First-principles data

Crystal  Symmetry  System  Functional  Remark  Result
CdSiCS  P3m1, no. 156  -1% [0001] uniaxial strain  SevenNet-0 (machine-learned potential)  -  E_strain 1.247 meV per atom; stress along the uniaxial loading direction (positive for tension) -2.510 GPa
Fe₂Pt₃PdNi₂  Pmm2, no. 25  -2.4% [001] uniaxial strain  EAM (force field)  -  E_strain 1.248 meV per atom; stress along the uniaxial loading direction (positive for tension) -1.180 GPa
SnGeSeTe  R3m, no. 160  (112̄0)-plane biaxial strain: +1%, cell clamped out of plane  DFT-PBE  -  E_strain 1.132 meV per atom; average in-plane stress (tensile positive) 0.736 GPa
SiO₂ (silicon(IV) oxide)  P6₅22, no. 179  -0.75% [0001] uniaxial strain  BKS (force field)  -  E_strain 0.292 meV per atom; stress along the uniaxial loading direction (positive for tension) -0.632 GPa
InGaSb2  P3m1  -2% biaxial strain in the (0001) plane  rSCAN  -  E_strain 8.842 meV per atom; average in-plane stress (tensile positive) -2.299 GPa
YScNi2Ga10  Pmmm  +1.5% shear strain between [100] and [001]  MACE-MPA-0 (machine-learned potential)  -  E_strain 0.482 meV per atom; shear stress 0.603 GPa
Si₅GeN₈  Pm, no. 6  +1.5% equibiaxial strain in (001)  DFT-r2SCAN  doubtful  E_strain 6.712 meV per atom
Al₃B₅N₈  Cm, no. 8  +1% [100] uniaxial strain  DFT-PBEsol  -  E_strain 1.146 meV per atom; stress along the uniaxial loading direction (positive for tension) 4.957 GPa
brookite titanium(IV) oxide  Pbca, no. 61  -0.5% [010] uniaxial strain  DFT-PBE  -  E_strain 0.176 meV per atom; stress along the uniaxial loading direction (positive for tension) -0.898 GPa
NaCl-type lanthanum monoarsenide  -  -0.5% equibiaxial strain in (110)  PET-MAD-S 1.6 (machine-learned potential)  -  E_strain 0.637 meV per atom; average in-plane stress (tensile positive) -0.687 GPa
HfZrTaNb₂N₅  Imm2, no. 44  +2.4% [001]/[100] shear strain  PET-OMat-S (machine-learned potential)  -  E_strain 3.966 meV per atom; shear stress 4.631 GPa
cubic perovskite CsHgF₃  -  +2.4% equibiaxial strain in (001)  PET-OMat-S (machine-learned potential)  -  E_strain 5.750 meV per atom; average in-plane stress (tensile positive) 1.798 GPa
Al₃GaN₄  Pm3̄m, no. 221  (001)-plane biaxial strain: +2.25%, cell clamped out of plane  MACE-MPA-0+D3(BJ) (machine-learned potential)  -  E_strain 13.95 meV per atom; average in-plane stress (tensile positive) 10.88 GPa
GeFe2O4  Fd-3m  +2.4% biaxial strain in the (110) plane  DFT-PBEsol  doubtful  E_strain 8.136 meV per atom
L12 Fe3Pt  Pm-3m  +2% biaxial strain in the (001) plane, other dimensions held  CHGNet 0.3.0 (machine-learned potential)  -  E_strain 3.590 meV per atom; average in-plane stress (tensile positive) 3.119 GPa
AgAl  R-3m  +2.4% biaxial strain in the (0001) plane, other dimensions held  EAM (force field)  doubtful: it relaxed to a cell whose proportions differ from the given one's by over 8%  E_strain 13.04 meV per atom; average in-plane stress (tensile positive) 4.645 GPa
WSSe  -  sheet, +1.5% biaxial strain in its plane  DFT-PBE  -  E_strain 6.624 meV per atom; average in-plane stress σ2D (+ tensile, − compressive) 2.281 N/m
clinopyroxene magnesium metagermanate  -  +3.6% [001] uniaxial strain  rigid-ion Morse (force field)  -  E_strain -4.235 meV per atom; stress along the uniaxial loading direction (positive for tension) -1.306 GPa
InGa2P3  Imm2  -1% biaxial strain in the (001) plane  GFN1-xTB (tight binding)  -  E_strain 1.511 meV per atom; average in-plane stress (tensile positive) -1.054 GPa
Si3C2Ge  I-4m2  -4.5% biaxial strain in the (001) plane, other dimensions held  DFT (LDA)  doubtful  E_strain 63.79 meV per atom
TiWO₅  Cc, no. 9  +1.6% equibiaxial strain in (100)  PET-MAD-S 1.6 (machine-learned potential)  -  E_strain 3.980 meV per atom; average in-plane stress (tensile positive) 3.409 GPa
AlSiGeTaO₈  I4̄m2, no. 119  +1% equibiaxial strain in (001)  DFT-r2SCAN  -  E_strain 2.594 meV per atom; average in-plane stress (tensile positive) 4.441 GPa
NbW₃CrN₅  P3m1, no. 156  -1.5% equibiaxial strain in (0001)  PET-OMat-S (machine-learned potential)  -  E_strain 8.475 meV per atom; average in-plane stress (tensile positive) -9.137 GPa
TaTi₃Si₄  Pmmm, no. 47  (100)-plane biaxial strain: +1%, cell clamped out of plane  PET-OMat-S (machine-learned potential)  -  E_strain 2.781 meV per atom; average in-plane stress (tensile positive) 2.886 GPa